Simulation summary

crystal; symmetry; case; theory; remark; result
hydroxylated monoclinic HfO2(-111), with 2.3 terminal OH and 2.3 bridging OH per nm²; -; reaction O-H* + Hf(MeCp)2Me(OMe) → O-Hf(MeCp)2(OMe)* + CH4 (first ligand exchange), 1.31 nm² cell; RPBE//r²SCAN+rVV10; "not checked against measurements; other bonds change too"; "overall reaction energy, from separated reactants to separated products -0.47 eV; product-complex energy relative to the separated reactants (products adsorbed, not yet desorbed) -0.26 eV; desorption energy of the gas-phase product -0.22 eV"
aqueous-phase reaction between H2O2 and SiH(OH)(SiH3)2 forming H2O and SiH(OH)(SiH3)(OSiH3); -; undissociated species, c = 1 mol/L, pure H2O as implicit solvent only; PBE0-D3(BJ)/SMD//B3LYP-D4; checked against only a few measurements; Gibbs free energy change for the reaction at 25 °C -500.0 kJ/mol
gaseous SiH; -; -; PBE0-D3(BJ); -; "molecular dipole 0.12 D; HOMO level -5.53 eV; calculated H-L gap 2.25 eV; zero-point vibrational energy (ZPVE) 12.1 kJ/mol; standard absolute molar entropy, 298 K 198 J/(mol K); harmonic frequency of the strongest IR band 2020 cm⁻¹"
a bilayer of H-MoSTe (S-Mo-Te from the bottom) on MoSe2 in AbA BcB stacking; -; sites lettered from the bottom, anions in capitals, strained to a common lattice; LDA; not checked against measurements; "absolute VBM position (referenced to the vacuum above) -3.834 eV; CBM energy referenced to the top-surface vacuum level -3.555 eV"
clean Si(001)-(2×1) surface; -; "reaction SiH4(g) → SiH3* + H* (dissociative adsorption; SiH3 goes to the Si atom and H to the Ga atom) at the two atoms of one dimer (bare Si and bare Ga), slab model with a 2.36 nm² lateral cell"; HSE06-D3(BJ)//r²SCAN+rVV10; not checked against measurements; "reactant adsorption energy (negative if bound) -0.57 eV; reaction energy with the separated reactants as the zero of energy, to the product -1.40 eV"
Mo(CO)5 + SiH2Cl2 → Mo(SiH2Cl)Cl(CO)5 (gas phase, oxidative addition); -; -; ωB97X-D3(BJ); -; "ΔS‡(298 K, 1 bar) relative to separated reactants on the singlet surface -177.2 J/(mol K); zero-point energy of the singlet transition state relative to the separated reactants 3.7 kJ/mol"
a 5-layer stack of MoS2 in AbA BaB CbC BaB AbA stacking; -; sites lettered from the bottom, anions in capitals; r²SCAN+rVV10; not checked against measurements; calculated band gap 1.09 eV
clean Ru(0001) surface; -; "bis(ethylcyclopentadienyl)ruthenium adsorbed on a full inhibitor layer of isopropanol (bound by iPrOH → C3H7O* + ½ H2; 3.8 per nm²), less one molecule per cell,, 1.57 nm² of surface per supercell"; rev-vdW-DF2//r²SCAN+rVV10; not checked against measurements; molecular adsorption energy (negative if bound) -0.49 eV
cubic platinum dibismuthide; -; r2SCAN-optimized geometry; r²SCAN+SOC; without dispersion, so weakly bound layers or chains may lie too far apart; "ballistic-limit conductance per cross-sectional area, current crossing the (001) plane 0.131 ×10¹⁵ S/m²; ballistic-limit conductance per cross-sectional area, current crossing the (110) plane 0.127 ×10¹⁵ S/m²; ballistic-limit conductance per cross-sectional area, current crossing the (111) plane 0.127 ×10¹⁵ S/m²"
(3-dimethylaminopropyl)dimethylindium adsorbed on bare Cu(111); -; coverage 1.14 × 10¹⁴ cm⁻², molecular state; r²SCAN+rVV10; "partly dissociated, with a bond stretched by over 18%; at best metastable, as a reacted form is lower in r2SCAN+rVV10"; "E_def,surf 0.15 eV; deformation energy of the adsorbate 1.47 eV; interaction energy between the deformed adsorbate and the deformed surface -2.95 eV; non-local van der Waals contribution to the adsorption energy -0.96 eV"
first transition state in the aqueous cleavage of the Si-C bond of Si(CH2SiH3)2(OH)-CH2SiH3 (a cluster model of SiC or SiCO) by HF; -; "3 further explicit waters, etchant at 1 mol/L, dissociative path; at this point: H transfer"; B3LYP-D4/C-PCM; -; "distance between the central Si and the leaving C 1.977 Å; magnitude of the imaginary wavenumber 855 cm⁻¹"
cobalt metal; #194; (0001) cleavage through a layer of substitutional Ga on Co sites, 1 Ga per 4 primitive in-plane unit cells (planar density 4.78 × 10¹⁴ cm⁻²), electrically neutral cell, cleaved between layers initially 1.98 Å apart, Ga on the relaxed fracture surface; PBEsol; -; "partial charge on gallium from Bader analysis 0.17 e; minimum Ga-Co distance 2.483 Å; Ga height above the topmost host atom 0.36 Å; μ(Ga) 0.04 μ_B"
interfacial Cl in the Ir(111)/Al2O3(0001) coincidence interface (alpha polymorph of Al2O3, Al-terminated); -; A = 0.77 nm² per solute, coincidence lattice of 3:1 surface meshes, azimuthal rotation 30°, Al2O3 strained by -1.1% and -1.1%; r²SCAN; "not checked against measurements; an idealized interface, with no sites tried inside the Al2O3; the cell's two interfaces act on each other across the thin layer"; E_seg,FS (solute, bulk Ir substitutional site to Ir fracture surface, negative if bound) -6.26 eV
amorphous SiO2 with 1.4 free OH per nm²; -; reaction Si* + 2 B(CH3)3(g) → [2 B in Si's place, with 2 CH3 adsorbed]* + Si(CH3)4(g) at a top Si atom (originally bonded to 4 O), 1.45 nm² cell; HSE06-D3(BJ)//r²SCAN+rVV10; "not checked against measurements; a state may be metastable; one patch of a glass that a learned potential made; the site is in a strained three-membered ring; the surface is metastable, as it has a lower form"; conversion-step reaction energy (negative = exothermic) -2.53 eV
an isolated pair of neutral Ge and Ru atoms; -; lowest electronic state found, head-on collision, by centre-of-mass energy; scalar-relativistic MP2; not checked against measurements; "r_min(E = 30 eV) 1.325 Å; r_min(E = 100 eV) 1.089 Å"
Al3Hf; #139; Hf randomly substituted for Al, D0₂₂-type, defect concentration 8% on the aluminum sublattice, 6.2 per 100 sites overall; PBEsol; -; "d_min(Hf–Hf) 2.88 Å; shortest Hf–Al distance 2.70 Å; d_min(Al–Al) 2.66 Å"
tin triphosphide; #166; r2SCAN-optimized geometry; PBEsol; -; Fermi velocity averaged over the Fermi surface 7.14 ×10⁵ m/s
COH* dissociation to CO* + H* at the (110) surface of molybdenum; -; -; rev-vdW-DF2; not checked against measurements; surface reaction energy ΔE, each adsorbate in its own cell -0.84 eV
wurtzite AlN with Li on 4.17% of the cation sites and P on 4.17% of the cation sites; -; stress-free, one quasi-random Al44Li2P2N48 cell; PBEsol; the same calculation in r2SCAN+rVV10 missed its lab check; "electronic dielectric constant in the basal plane 4.58; high-frequency dielectric constant parallel to the c axis 4.81"
isolated Co⁰–Os⁰ atom pair; -; b = 0 trajectory on the lowest electronic state found, as a function of relative translational energy; scalar-relativistic r²SCAN; not checked against measurements; "r_min(E = 300 eV) 0.852 Å; r_min(E = 1000 eV) 0.646 Å; r_min(E = 3000 eV) 0.4711 Å"
gas-phase dissociative electron attachment e⁻ + SnMe2Br2 → SnMe2Br + Br⁻; -; -; B2GP-PLYP-D3(BJ)//ωB97X-D3(BJ); not checked against measurements; thermochemical threshold at 0 K 0.24 eV
low-density amorphous InGaZnO4 (5.24 g/cm³); -; "Ga atom (neighbours O at 1.82, 1.84, 1.87 and 1.88 Å; nearest metal Ga at 3.08 Å; 4.75 Å from the defect) at an O vacancy (charge +1; the missing O was bonded to 1 Ga and 2 Zn; nearest metals Ga at 1.9 Å, Zn at 2.3 Å, Zn at 2.3 Å, Zn at 3.1 Å and In at 3.7 Å)"; HSE06 on r²SCAN geometries; "not checked against measurements; a learned potential made the glass; this method's Ga and In couplings were 30 to 70% too small in two measured radicals; the isotropic part lacks core polarization; this form is never the stable one in HSE06"; "⁶⁹Ga isotropic hyperfine coupling constant 109 MHz; smallest-magnitude principal value of the ⁶⁹Ga hyperfine tensor 104 MHz; ⁶⁹Ga HFC tensor principal value of intermediate magnitude 105 MHz; principal value of A(⁶⁹Ga) with the largest magnitude 118 MHz"
NaPd3Si2; #44; geometry optimized at the r²SCAN level, axis convention c < a < b; r²SCAN+SOC + Boltzmann transport with a constant relaxation time; the same calculation in r2SCAN missed its lab check on Hall coefficients for a constant mean free path; "ordinary low-field Hall coefficient RH for B ∥ a at 295 K (negative for electrons) 0.054 ×10⁻¹⁰ m³/C; ordinary Hall effect (OHE) coefficient in a weak b-axis magnetic field at 295 K (negative for electrons) -11.7 ×10⁻¹⁰ m³/C; weak-field ordinary Hall constant at 295 K for a c-axis field (positive if hole-like) -8.66 ×10⁻¹⁰ m³/C; direction-averaged ordinary low-field Hall coefficient RH at 295 K (negative for electrons) -6.78 ×10⁻¹⁰ m³/C"
one scandium atom on free-standing graphene with a double vacancy whose 4 edge atoms are replaced by nitrogen; -; transition state for permeation through the layer; r²SCAN+rVV10; -; "magnitude of z relative to the sheet midplane 0.13 Å; Bader partial charge of scandium 2.00 e; Hirshfeld magnetic moment of Sc 0.00 μ_B; total spin magnetic moment 0 μ_B; shortest Sc-N distance 1.98 Å; shortest Sc-C distance 2.53 Å"